{"formula": "Cl at a Σ = 13 (431)[-111] symmetric tilt GB in body-centred cubic Mo", "case": "one solute atom per 1.01 nm²", "xc": "RPBE", "remark": "only its sign in r2SCAN was checked against measurements", "Rice-Wang embrittlement energy per solute atom, signed negative for embrittlers and positive for cohesion enhancers, solute not redistributed after cleavage [eV]": -4.46}
{"formula": "hcp Sr", "sg": "P6_3/mmc", "case": "r2SCAN structure", "xc": "PBEsol + Boltzmann transport with a constant mean free path", "remark": "the same calculation in r2SCAN missed its lab check", "weak-field ordinary Hall coefficient at 295 K with the magnetic field along the a axis [×10⁻¹⁰ m³/C]": 5.09, "normal Hall coefficient at 295 K in a weak magnetic field parallel to c (negative for n-type conduction) [×10⁻¹⁰ m³/C]": 33.4, "low-field ordinary Hall constant at 295 K, averaged over field directions (positive if hole-like) [×10⁻¹⁰ m³/C]": 14.5}
{"formula": "wurtzite Al0.67Sc0.33N(0001) capacitor with short-circuited Al(111) electrodes", "case": "8 cation planes thick, ordered alloy with zigzag chains of the rarer cation, fcc Al strained to fit the film, abrupt single-domain model, with 1/3 N added for each outermost cation at its top interface, polarized toward the top interface, planes counted from the interface that the polarization points away from", "xc": "r2SCAN+rVV10", "remark": "not checked against measurements; an electrode reconstructed", "out-of-plane polar displacement of cations relative to anions in cation layer 7 [Å]": 0.49, "out-of-plane polar displacement of cations relative to anions in cation layer 8 [Å]": 0.53}
{"formula": "h-BN", "sg": "P6_3/mmc", "case": "B-site vacancy (V_B), at the measured lattice, charge -2, spin 1/2, about Cs symmetry", "xc": "r2SCAN on HSE06 geometries", "spin population summed over all B atoms [electrons]": 0.01, "spin population summed over all N atoms [electrons]": 0.99}